Computed values

added silver atom in amorphous SiOₓ at x = 1.5, charge +1, mean over cells' lowest sites / r2SCAN meta-GGA (remark: this method missed its lab check; the glass is a bond-switching model) / distance from Ag to its nearest atom 2.31 Å
germanium (Fd-3m, No. 227), Ag interstitial at the 30° Shockley partial dislocation, Burgers vector 1/6⟨112⟩, line along ⟨110⟩, glide plane (111), core structure: glide set, with its core atoms paired along the line, one defect per 16.1 Å of line / r2SCAN meta-GGA / distance from Ag to its nearest atom (at the core, charge +1) 2.78 Å / Löwdin charge of Ag (at the core, charge +1) 0.70 e / distance of its best site from the core's centre (charge +1) 1.0 Å / excess Voronoi volume of its best site in the clean core (charge +1) 3.9 %
silver interstitial in amorphous La2Si2O7, charge -1, mean over cells' lowest sites / r2SCAN meta-GGA (remark: this method missed its lab check; a learned potential made the glass) / distance from Ag to its nearest atom 2.41 Å